According to r²SCAN molecular dynamics, the recoil ejection of Ge from the surface of bare Ge(111), with adatoms and rest atoms (2×2) (kick along the outward normal to the Ge atom, which has 3 Ge-Ge bonds to the surface and lies 0.73 Å below the highest atom, 1.66 nm² cell at 0 K, one trajectory after a recoil of 6.187 eV) has a Ge kinetic energy perpendicular to the surface at 14.36 fs of 5.27 eV, a Ge kinetic energy perpendicular to the surface at 27.13 fs of 3.80 eV, a Ge kinetic energy perpendicular to the surface at 46.28 fs of 2.13 eV, a Ge kinetic energy perpendicular to the surface at 72.24 fs of 1.14 eV, a Ge kinetic energy perpendicular to the surface at 106.53 fs of 0.67 eV and a Ge kinetic energy perpendicular to the surface at 142.53 fs of 0.48 eV.